Calculated properties

r2SCAN+rVV10 run on C24H38N4NiO4P2S4 in P-1, #2 finished: N–Ni nearest-neighbor distance = 2.07 Å
r2SCAN+rVV10 run on RbThSe2Cl in P21/m finished: Th–Cl nearest-neighbor distance = 2.68 Å, Th–Se nearest-neighbor distance = 2.86 Å, Rb–Cl nearest-neighbor distance = 3.23 Å
r2SCAN+rVV10 run on (O2)Pd2(HF)2(HF2)F8 in P-1, #2 finished: H–F nearest-neighbor distance = 1.09 Å, O–O nearest-neighbor distance = 1.14 Å, Pd–F nearest-neighbor distance = 1.85 Å
DFT (r2SCAN) run on La5Zn4 in C2/m, #12 finished: Zn–Zn nearest-neighbor distance = 2.62 Å, La–Zn nearest-neighbor distance = 3.05 Å
DFT (r2SCAN) run on CrPd12Bi3 in P4/mmm finished: Cr–Pd nearest-neighbor distance = 2.77 Å, Pd–Pd nearest-neighbor distance = 2.77 Å, Pd–Bi nearest-neighbor distance = 2.82 Å
DFT (r2SCAN) run on Nd2Zn6Ge3 in P-62m, #189 finished: Zn–Zn nearest-neighbor distance = 2.48 Å, Zn–Ge nearest-neighbor distance = 2.51 Å, Nd–Ge nearest-neighbor distance = 3.13 Å
DFT (r2SCAN) run on TiNb2C2 in C2/c finished: Ti–C nearest-neighbor distance = 2.11 Å, Nb–C nearest-neighbor distance = 2.13 Å
DFT (r2SCAN) run on Y6O5F8 in C222, #21 finished: Y–F nearest-neighbor distance = 2.17 Å, Y–O nearest-neighbor distance = 2.23 Å
DFT (r2SCAN) run on Ca2AuGe3 in Fmmm, #69 finished: Ge–Ge nearest-neighbor distance = 2.42 Å, Au–Ge nearest-neighbor distance = 2.47 Å, Ca–Ge nearest-neighbor distance = 3.25 Å, Ca–Au nearest-neighbor distance = 3.28 Å
DFT (r2SCAN) run on NiPd3Ge4 in Pm, #6 finished: Ni–Ge nearest-neighbor distance = 2.41 Å, Pd–Ge nearest-neighbor distance = 2.43 Å
DFT (r2SCAN) run on Cs5Au3F in I4/mcm, #140 finished: Cs–F nearest-neighbor distance = 2.79 Å, Au–Au nearest-neighbor distance = 2.89 Å, Cs–Au nearest-neighbor distance = 3.68 Å
DFT (r2SCAN) run on MgZnS2 in Cm, #8 finished: Zn–S nearest-neighbor distance = 2.34 Å, Mg–S nearest-neighbor distance = 2.43 Å
r2SCAN+rVV10 run on Cs2AgPuBr6 in P-3m1, #164 finished: Pu–Br nearest-neighbor distance = 2.86 Å, Ag–Br nearest-neighbor distance = 2.87 Å, Cs–Br nearest-neighbor distance = 3.89 Å
DFT (r2SCAN) run on Na5WO4N in Cmc21, #36 finished: W–N nearest-neighbor distance = 1.78 Å, W–O nearest-neighbor distance = 1.93 Å, Na–O nearest-neighbor distance = 2.24 Å
r2SCAN+rVV10 run on KIn2PaCl8 in P2/m finished: Pa–Cl nearest-neighbor distance = 2.52 Å, In–Cl nearest-neighbor distance = 2.79 Å, K–Cl nearest-neighbor distance = 3.09 Å
r2SCAN+rVV10 run on C8H3F2NO in P212121, #19 finished: C–H nearest-neighbor distance = 1.08 Å, C–N nearest-neighbor distance = 1.16 Å, C–O nearest-neighbor distance = 1.22 Å, C–F nearest-neighbor distance = 1.33 Å, C–C nearest-neighbor distance = 1.38 Å